Formula, Case, Theory, Remark, Adsorption energy before reaction (negative if bound) [eV], Reaction energy (from the separated reactants to the product) [eV]
"Si(100)-(2×1), with one F on each dimer atom", "etch step F2(g) → F (on a further Si) + F (on the site's neighbour Si and the site's own Sn), with the surface's Si-Sn (the named bond) parted (the first reaction of F2 near the Sn-Si back bond of (*Si)2SnF2; once the site has reacted with 1 F2; Sn in place of the reacting Si atom), 1.18 nm² cell", HSE06-D3(BJ)//r²SCAN+rVV10, not checked against measurements, -0.03, -5.50